Calculated properties

[r2SCAN] amorphous In-Zn-O with In:Zn = 1:2, O atom (bonded to 1 In and 3 Zn; 3.59 Å from the defect) at an O vacancy holding one H (charge -1; as H on metal; the missing O was bonded to 4 Zn; nearest metals Zn at 1.7 Å, Zn at 1.7 Å, Zn at 1.9 Å, Zn at 2.3 Å and Zn at 3.2 Å) (remark: not checked against measurements; a learned potential made the glass; it may ionize in a larger cell; metals trap two of the electrons, and in HSE06 such forms are almost never as stable as charge +1; without the cell's charged background, about 0.2 eV higher per unit of positive charge; with the core hole its sign may differ): initial-state ΔBE(O 1s) vs. the O mean in the defect-free film = 0.17 eV, O 1s binding energy shift in the initial-state approximation, relative to the same atom without the defect = -0.10 eV
[RPBE] Ag(111)-supported Mn6 cluster, most stable configuration found, no reaction with the surface (remark: the same calculation in r2SCAN+rVV10 missed its lab check): energy per atom to break the cluster up completely into isolated adatoms on the surface = 0.59 eV, detachment energy of one atom to an isolated adatom = 0.82 eV, per-atom atomization energy of the supported cluster, to free atoms and the bare surface = 2.00 eV, fragmentation energy, N → 4 + 2 atoms, both fragments adsorbed = 1.30 eV, fragmentation energy, N → 3 + 3 atoms, both fragments adsorbed = 1.21 eV
[ωB97M-V/SMD//B3LYP-D4 with 12 explicit outer waters] aqueous [WO2F3(OH)]²⁻/[WOF3(OH)2]²⁻ redox pair with addition of one H⁺ (remark: the method's mean absolute error on like measurements is 0.19 V): standard reduction potential vs. SHE = -0.60 V
[LAK on r²SCAN geometries] amorphous In-Ga-O with In:Ga = 1:2, O atom (bonded to 2 In and 1 Ga; 2.78 Å from the defect) at interstitial H (charge -1; as H on metal; nearest metals Ga at 1.5 Å, In at 2.7 Å, Ga at 2.8 Å, Ga at 3.5 Å and Ga at 3.6 Å) (remark: such values missed their lab check; a learned potential made the glass; usually not the lowest form at this charge; includes a lasting rearrangement of the glass): electric quadrupole coupling constant C_Q of the O-17 nucleus = 4.05 MHz
[r2SCAN] PtCoO2 (R-3m), delafossite structure: Bader atomic charge on Pt, site with 2 O neighbours = 0.48 e, QTAIM atomic charge of O at the site neighbouring 3 Co and 1 Pt = -0.97 e, Bader atomic charge on Co, site with 6 O neighbours = 1.46 e
[G₀W₀@r²SCAN + r²SCAN relaxation energies] Zn4SeS3 (P-43m), interstitial C, an ordered alloy (remark: a lower state may be missing; the host's gap may be too narrow; not converged with the cell's size; not checked against measurements): (+/2+) defect level above the top of the valence band = 0.69 eV
[optB88-vdW//rev-vdW-DF2] adsorbed SiH4 → adsorbed SiH3 + adsorbed H on Ni/Si-terminated NiSi(111) bearing 1.3 iPr-amd ligands per nm², 1.54 nm² cell, iPr-amd: N,N'-diisopropylacetamidinate (remark: the same calculation in rev-vdW-DF2 missed its lab check on clean surfaces' barriers; no saddle was found on the path): highest energy on the proposed pathway, referenced to products adsorbed on separate slabs = 1.31 eV
[r2SCAN] NbN (Fm-3m), shear plane (110), shear direction [1-10], constant isotropic confining pressure 4 GPa, all other stresses relaxed, stress and strain zeroed after pressurization (remark: in r2SCAN the structure is unstable, or nearly so, even before it's strained): ΔV/V0 at shear strain γ = 21% = 5.8 %
[r2SCAN] Sc at a Σ = 5 (001) twist boundary in fcc Cu, substituted for the most compressed Cu atom, one solute atom per 0.64 nm² of grain boundary (remark: this method missed its lab check; may depend strongly on the coverage): ΔE_seg (bulk Cu substitutional reference, negative = exothermic segregation) = -0.70 eV
[r²SCAN molecular dynamics] monoclinic HfO2(-111), initially bare, with O replaced by 2 Cl at 3.1 per nm², recoil ejection of HfCl from the surface, one trajectory at a recoil energy of 25.31 eV, collective outward-normal kick to HfCl including bridging ligands, 4 Hf-O, 1 Hf-Cl and 1 Cl-Hf surface bonds, Hf 2.33 Å below the highest atom, 1.31 nm² cell, 0 K, departing species defined as the kicked atoms and any ligands hanging on them, excluding any that split off: kinetic energy associated with the fragment's normal velocity at 101.2 fs = 5.30 eV, kinetic energy associated with the fragment's normal velocity at 127.43 fs = 4.04 eV, kinetic energy associated with the fragment's normal velocity at 155.63 fs = 2.15 eV, kinetic energy associated with the fragment's normal velocity at 195.96 fs = 1.93 eV, kinetic energy associated with the fragment's normal velocity at 235.58 fs = 1.82 eV, kinetic energy associated with the fragment's normal velocity at 284.21 fs = 1.37 eV
[r²SCAN+rVV10 with HSE06 band edges] 1T-HfS2 (P-3m1), K on Hf's site, in the growth that favours it most, with chemical potentials relative to the elements of -2.61 eV for K and -5.1 eV for Hf (remark: not checked against measurements): formation energy in the +1 charge state with the Fermi level at the valence band maximum = 3.32 eV, formation energy in the -1 charge state with the Fermi level at the valence band maximum = 4.52 eV
[optB88-vdW//rev-vdW-DF2] the reaction Al(N(CH3)2)2(Me-amd)* → Al(N(CH3)2)2* + Me-amd* on Al/Cu-terminated η2-CuAl(001) (axes b < c < a), Me-amd: N,N'-dimethylacetamidinate (remark: this method puts whole depositions too far uphill): surface reaction energy ΔE, each adsorbate in its own cell = -0.64 eV
[RPBE on r²SCAN geometries] hydroxylated α-Al2O3(0001), with 15.3 bridging OH per nm², one impact of a neutral 25 eV Ar atom, incident along the normal, on a line that passes 1.44 Å from H 0.8 Å above the top and 0.95 Å from O at the top, slab at 0 K, at the moment of the greatest force on the projectile (remark: not checked against measurements; one trajectory, not a mean): system potential energy measured from that of the unperturbed target and the free projectile = 8.02 eV
[rev-vdW-DF2//r²SCAN+rVV10] slab of Si(110) whose top-layer atoms are each capped with one F, etch step (*Si)(*SiF)SiF2 + F2(g) → (*Si)SiF3 + *SiF2 (F2 breaking the Si-Si chain bond; once the site has reacted with 1 F2), 1.25 nm² slab model (remark: not checked against measurements): E_ads of the reactant (negative if bound) = -0.12 eV, net energy change from non-interacting reactants to product at the preferred site among those tested = -7.35 eV
[ωB97M-V//r²SCAN+rVV10] α-cristobalite SiO2(101) with single silanols (one OH per surface Si) at 4.9 per nm², reaction O-SiHCl2* + OH → O-SiHCl(OH)* + Cl (ligand's substitution by a radical; following O-H* + SiHCl3 → O-SiHCl2* + HCl; the grafted Si is bonded to one O of the surface), lateral cell area of 1.63 nm² (remark: not checked against measurements; an electron probably moves on adsorption; the surface has already gained unpaired spins): reactant adsorption energy (negative if bound) = -0.95 eV
[PBEsol on HSE06 geometries] cubic Y2O3 (Ia-3), Ca on Y's site next to Zr on Y's site, charge +1, spin 1/2, on the Y site with 6 O at a mean 2.28 Å and the Y site with 6 O at a mean 2.28 Å, about C1 symmetry, nucleus: Ca with 6 O at 2.34 to 2.50 Å, part of the defect, 2.5 Å from the atom with the most spin: eQV_zz/h for ⁴³Ca = -4.43 MHz, net unpaired spin inside the atomic Voronoi polyhedron = -0.001 electrons
[HSE06] wurtzite GaN, Fe-N pair (Fe_Ga–N_i), charge 0, spin 2, about Cs symmetry, nucleus: Ga with 4 N at 1.92 to 1.93 Å, 3.34 Å from the atom with the most spin, mean of 2 alike (remark: the isotropic part lacks core polarization): principal value of A(⁶⁹Ga) closest to zero = 8.66 MHz, intermediate-magnitude principal value of the ⁶⁹Ga hyperfine tensor = 8.99 MHz, ⁶⁹Ga A-tensor eigenvalue of largest magnitude = 12.4 MHz
[a mean-field microkinetic model on optB88-vdW//rev-vdW-DF2 (worse than guessing on published processes)] thermal ALD of RhAl on Al/Rh-terminated RhAl(110) from [RhCl(CO)2]2, then Al(CH3)3, doses: 10 Pa for 2 s then 100 Pa for 10 s, with 5 s purges (remark: this model missed its lab check; growth from the precursor alone may be false; the model has no sink for the precursor's carbon, so any that stays limits growth; saturation is unsure, as dense layers rebuild the surface; self-limited growth, off the film's composition, with solid C favoured; not yet steady): net Al gain per ALD cycle at a substrate temperature of 200 °C = 0.18 atoms/nm², net Rh gain per ALD cycle at a substrate temperature of 200 °C = 1.5 atoms/nm²
[r2SCAN] Ti2AlN (P63/mmc), Rh at an interstitial site (Rh_i): magnetic moment on the Rh atom = 0 Bohr magnetons, relaxation volume = 12.2 Å3, d_min(Rh-Al) = 2.25 Å, d_min(Rh-Ti) = 2.57 Å
[r²SCAN ΔSCF on r²SCAN+rVV10 geometries] pristine ruthenium (0001) substrate, O atom (bonded to C and Ti, and to Ru of the surface; one of 3 alike) of intact adsorbed Ti(OiPr)4, adsorbed at a surface density of 0.63 × 10¹⁴ per cm² (remark: its lab check passed, but had no case like this): O 1s core-level binding energy relative to EF (calibrated against one experimental peak) = 531.63 eV
[r2SCAN] zinc-blende GaAs (F-43m), N-vacancy pair (N_As–V_As), charge +3, atom: Ga with 1 N at 1.97 Å and 2 As at 2.45 Å, 2.0 Å from the defect: ground-state Bader charge of Ga = 0.87 e, Bader charge difference Δq of Ga (defective minus pristine crystal) = 0.20 e
[PBEsol] Ca-doped wurtzite ZnO with Ca on 25% of cation sites, (0001)-oriented film at +3% epitaxial strain, biaxial, one Zn36Ca12O48 special quasirandom structure, uniform switching through the hexagonal layered (h-BN-type) phase (remark: not checked against measurements): activation barrier for ferroelectric switching = 72.0 meV per formula unit, end-point energy difference of the switching path (final minus initial) at fixed dopant arrangement = 2.8 meV per formula unit, Ps along c (ΔP/2) = 56.2 μC/cm2
[r²SCAN+rVV10] wurtzite AlN with Mg on 16.7% of the cation sites and Ti on 16.7% of the cation sites, (0001) film at -3% biaxial strain, one quasi-random Al32Mg8Ti8N48 cell, uniform polarization reversal through the layered hexagonal structure: average anion displacement relative to the cations = 1.277 Å, average effective charge carried by an anion during switching = -2.91 e
[DD-PBE0 on HSE06 geometries] h-BN (P63/mmc), C-C pair (C_N–C_N), experimental lattice parameters, charge state -1, S = 1/2, approximately C_2v symmetry: total spin-up minus spin-down population of the B atoms = 0.17 electrons, total spin-up minus spin-down population of the C atoms = 0.67 electrons, total spin-up minus spin-down population of the N atoms = 0.16 electrons
[r2SCAN] a-In–Ga–Zn–O with cation ratio In:Ga:Zn = 2:1:3, Zn atom (bonded to 4 O; 3.56 Å from the defect) at an O vacancy holding one H (charge +1; as H on metal; the missing O was bonded to 2 In and 1 Ga; nearest metals In at 2.1 Å, In at 2.3 Å, Ga at 2.7 Å, Zn at 3.0 Å and Ga at 3.2 Å) (remark: not checked against measurements; a learned potential made the glass; includes a lasting rearrangement of the glass; without the cell's charged background, about 0.2 eV higher per unit of positive charge; with the core hole its sign may differ): initial-state ΔBE(Zn 1s) vs. the Zn mean in the defect-free film = -0.09 eV, Zn 1s binding energy shift in the initial-state approximation, relative to the same atom without the defect = -0.04 eV
[ωB97M-V/C-PCM//B3LYP-D4] the aqueous oxidation of the Ge-Ge bond of GeH2(OH)-GeH3 (a cluster model of germanium) by H2SO5, 3 further explicit waters, etchant at 1 mol/L, its parts already together, multistep oxidation (remark: this method missed its lab check; probably too high, as this functional overestimates saddles with a long O-O bond): Gibbs energy of the third transition state relative to the separated reactants (2 Ge-O bonds form, Ge-Ge breaks, O-O breaks and H transfer, 25 °C) = 131.2 kJ/mol
[harmonic transition-state theory on r²SCAN+rVV10//rev-vdW-DF2] cleavage of CH3OH* into CH3O* and H* on the Al/Cu-terminated (101) surface of θ-phase CuAl2 (remark: the same calculation in rev-vdW-DF2 missed its lab check on barriers): log10(k1/s⁻¹), forward step, T = 200 °C = 9.4, log10(k1/s⁻¹), forward step, T = 300 °C = 10.0, log10(k1/s⁻¹), forward step, T = 400 °C = 10.4, log10 of the site-normalized backward rate constant in s⁻¹ at unit coverages, 300 °C = 0.9, log10 γ at 300 °C, γ = reaction probability per gas-surface collision = -0.1
[r²SCAN+rVV10] hydroxylated rutile SnO2(110) at terminal and bridging OH coverages of 4.7 and 4.7 per nm², reaction O-Sn(NMe2)3* + O → O-Sn(NMe2)2(NMeCH2)* + OH (hydrogen abstraction by a radical; following O-H* + Sn(NMe2)4 → O-Sn(NMe2)3* + HNMe2; the grafted Sn is bonded to one O and one OH of the surface), lateral cell area of 1.29 nm² (remark: not checked against measurements; sensitive to the slab's thickness; the starting surface has a lower form): energy of reaction between isolated reactants and isolated products = -2.30 eV
[ωB97M-V//ωB97X-D3(BJ)] the gas-phase ligand exchange SiF4 + SiCl4 → SiClF3 + SiCl3F (remark: not checked against measurements): heat of reaction ΔH at 298 K = 1.6 kJ mol⁻¹, molar Gibbs energy change on reaction at 100 °C and a pressure of 1 bar = -7.3 kJ mol⁻¹, molar Gibbs energy change on reaction at 200 °C and a pressure of 1 bar = -9.8 kJ mol⁻¹, molar Gibbs energy change on reaction at 300 °C and a pressure of 1 bar = -12.2 kJ mol⁻¹, molar Gibbs energy change on reaction at 400 °C and a pressure of 1 bar = -14.7 kJ mol⁻¹
[HSE06] zinc-blende GaP (F-43m), Hf on the Ga site (Hf_Ga), charge -1, spin 1, about C3v symmetry, nucleus: Ga with 4 P at 2.34 to 2.37 Å, 3.89 Å from the atom with the most spin, mean of 6 alike (remark: the isotropic part lacks core polarization): isotropic hf interaction constant a of ⁶⁹Ga = 156 MHz, dipolar hyperfine coupling T(⁶⁹Ga) (A∥ = A_iso + 2T) = 2.23 MHz
[LAK ΔSCF on r²SCAN geometries] amorphous In-Ga-Zn oxide (In:Ga:Zn = 2:1:2), O atom (neighbours Ga at 1.95 Å (which has 4 O), Ga at 1.99 Å (4 O), Zn at 2.11 Å (5 O), In at 2.33 Å (5 O); 1.64 Å from the defect) at an O vacancy (charge +2; the missing O was bonded to 2 In, 1 Ga and 1 Zn; nearest metals Ga at 1.6 Å, Zn at 1.9 Å, In at 2.5 Å, In at 2.7 Å and In at 3.3 Å) (remark: not checked against measurements; a learned potential made the glass; includes a lasting rearrangement of the glass; without the cell's charged background, about 0.2 eV higher per unit of positive charge): ΔBE(O 1s) relative to the O mean in the defect-free film = 0.76 eV
[HSE06] beta-Ga2O3, C on the O site (C_O), charge -1, spin 1/2, on the O site with 3 Ga at a mean 1.87 Å, about Cs symmetry, nucleus: Ga with 4 O at 1.84 to 1.85 Å, 3.36 Å from the atom with the most spin, mean of 2 alike: net unpaired spin inside the atomic Voronoi polyhedron = 0.000 electrons, integrated p spin density inside the atomic PAW sphere = -0.001 electrons